Compound	Symmetry	System	Theory	Result	measured
MnUSe3	Cmcm	-	DFT (r2SCAN)	energy above the hull (EAH) 7 meV per atom; cohesive energy E$_{c}$ 4.57 eV/atom; density ρ 7.60 g/cc; formation energy E$_{f}$ calculated with spin–orbit coupling (SOC) -1.313 eV/atom	density 7.63 g/cm³ (orthorhombic, X-ray density)
Hf$_{2}$ZrNi$_{9}$	P4/mmm, no. 123	-	DFT (r2SCAN)	Hf 5d PDOS per atom integrated over occupied states 3.2; occupied Hf 5d band center relative to the Fermi level -4.08 eV; Zr 4d PDOS per atom integrated over occupied states 3.2; occupied Zr 4d band center relative to the Fermi level -4.01 eV; Ni 3d PDOS per atom integrated over occupied states 8.8; occupied Ni 3d band center relative to the Fermi level -2.89 eV	-
YAu$_{4}$Sn$_{2}$	R$\bar{3}$m, no. 166	-	DFT (r2SCAN)	Im ε$_{inter}$ at ħω = 0.5 eV 116; Im ε$_{inter}$ at ħω = 0.75 eV 81; Im ε$_{inter}$ at ħω = 1 eV 43; Im ε$_{inter}$ at ħω = 1.25 eV 29; Im ε$_{inter}$ at ħω = 1.5 eV 20; Im ε$_{inter}$ at ħω = 2 eV 10	-
CrMnRuSb	F$\bar{4}$3m, no. 216	121Sb Mössbauer spectrum	DFT (r2SCAN)	δ(Sb) relative to InSb 3.18 mm/s; Sb quadrupole coupling constant 0.00 mm/s	-